DFT results

Pb3SnSe4 (P4/mmm), (110) surface, 12.1 Å film; HISS; ionization energy: 4.7 eV